## LaRu2Sb2 in I4/mmm
revTPSS results
near-Fermi-level density of states (DOS, window half-width ≈ 0.2 eV): 0.491 states/eV per atom

## Zn2N in Pnnm, lattice fixed to that of Co2N
BLYP results
near-Fermi-level density of states (DOS, window half-width ≈ 0.2 eV): 0.331 states/eV per atom

## Ge3SiC4 in Pm
SOGGA results
near-Fermi-level density of states (DOS, window half-width ≈ 0.2 eV): 0.195 states/eV per atom

## MgLaNi2Ge2 in P-3m1
r2SCAN results
near-Fermi-level density of states (DOS, window half-width ≈ 0.2 eV): 0.612 states/eV per atom
free-carrier plasma energy averaged over all directions: 4.473 eV
free-carrier plasma energy in the ab plane: 4.840 eV
intraband plasma energy for polarisation parallel to the c axis: 3.630 eV
⟨ρλ⟩ (orientational average): 12.18 10⁻¹⁶ Ω m²
resistivity–mean free path product in the basal plane: 10.31 10⁻¹⁶ Ω m²

## Hf2SnN in R3m
OFR2 results
near-Fermi-level density of states (DOS, window half-width ≈ 0.2 eV): 0.352 states/eV per atom
average Fermi velocity: 6.749 10⁵ m/s

## Nb2IrPt5 in I4/mmm, ε_[100] = -1%, uniaxial
HSE06 results
near-Fermi-level density of states (DOS, window half-width ≈ 0.2 eV): 0.704 states/eV per atom
E_strain: 1.617 meV per atom
σ_uniaxial (tensile > 0): -3.429 GPa

## MnGa2In6 in P-62m
HSE12 results
near-Fermi-level density of states (DOS, window half-width ≈ 0.2 eV): 0.383 states/eV per atom
max. atomic spin moment ms: 4.595 μ_B

## BaCaZn2Ga2 in P-3m1
HSE06 results
near-Fermi-level density of states (DOS, window half-width ≈ 0.2 eV): 0.341 states/eV per atom
modulus of rigidity (Hill average): 31.52 GPa
VRH Young's modulus: 75.55 GPa
C11: 105.1 GPa
C12: 18.79 GPa
C13: 17.39 GPa

## CaLaAuGa in F-43m
SCAN results
near-Fermi-level density of states (DOS, window half-width ≈ 0.2 eV): 0.571 states/eV per atom
average Fermi velocity: 5.382 10⁵ m/s

## AuGaTe2 in P1
rVV10 results
near-Fermi-level density of states (DOS, window half-width ≈ 0.2 eV): 0.103 states/eV per atom

## HfSi2 in P6422
PBEsol results
near-Fermi-level density of states (DOS, window half-width ≈ 0.2 eV): 0.353 states/eV per atom

## VMoN2 in Amm2
PBEsol results
near-Fermi-level density of states (DOS, window half-width ≈ 0.2 eV): 0.470 states/eV per atom
modulus of rigidity (Hill average): 246.2 GPa
VRH Young's modulus: 604.6 GPa
Poisson's ratio from the Hill-averaged bulk and shear moduli: 0.228
vL (polycrystal): 9.380 km s⁻¹
vt (polycrystal): 5.566 km s⁻¹

## L10 NiFe in P4/mmm, biaxial ε∥ = +1%, (110) plane
HSE03 results
near-Fermi-level density of states (DOS, window half-width ≈ 0.2 eV): 0.355 states/eV per atom
DOS spin polarization near EF: -38.21 %
max. atomic spin moment ms: 3.426 μ_B
E_strain: 13.37 meV per atom
average in-plane stress (σxx + σyy)/2 (tensile > 0): 3.678 GPa
expt.: unstrained Fe0.5Ni0.5 (alloy, Fm-3m): ordered moment 2.6 μB (for Fe, neutron diffraction and magnetometry)

## TiAl2 in Pmmn
optB88-vdW results
near-Fermi-level density of states (DOS, window half-width ≈ 0.2 eV): 0.695 states/eV per atom

## TiAl2Si in I4/mmm
HSE06 results
near-Fermi-level density of states (DOS, window half-width ≈ 0.2 eV): 0.338 states/eV per atom
average Fermi velocity: 4.645 10⁵ m/s
modulus of rigidity (Hill average): 96.11 GPa
VRH Young's modulus: 230.4 GPa
C11: 245.1 GPa
C12: 107.8 GPa

## NiAs-type NbS in P63/mmc, biaxial ε∥ = -1.5%, (10-10) plane
LAK results
near-Fermi-level density of states (DOS, window half-width ≈ 0.2 eV): 0.650 states/eV per atom
average Fermi velocity: 5.397 10⁵ m/s
E_strain: 6.645 meV per atom
average in-plane stress (σxx + σyy)/2 (tensile > 0): -4.474 GPa